Calculated properties

According to r2SCAN meta-GGA, Ca₂Ni₄InAs₃ (P4̄m2) has a mean Bader basin volume (Ca) of 13.2 Å³, a mean Bader basin volume (Ni) of 14.7 Å³, a mean Bader basin volume (In) of 19.1 Å³ and a mean Bader basin volume (As) of 21.2 Å³. At the r2SCAN meta-GGA level, Ti4TaRh3 (P4/mmm) shows an interband ε2 (0.5 eV) of 76, an interband ε2 (0.75 eV) of 59, an interband ε2 (1 eV) of 43, an interband ε2 (1.25 eV) of 35, an interband ε2 (1.5 eV) of 23 and an interband ε2 (2 eV) of 17.